Computed values

[Co(C₁₀H₁₃N₂O₈)(H₂O)]− in water, distorted octahedral, quartet, ligand bound by 2 amine N and 3 carboxyl O, protonated at carboxyl O; ligand, in any protonation state: ethylenediaminetetraacetate by ωB97M-V/SMD//B3LYP-D4 with no outer waters -> Co charge in Knizia's intrinsic atomic orbital scheme 1.36 e, intrinsic atomic orbital charge on the ethylenediaminetetraacetate ligand -2.39 e, OH2 ligand group charge from intrinsic atomic orbital analysis 0.03 e, most positive H atomic charge (IAO) 0.435 e, atomic spin population of cobalt 2.76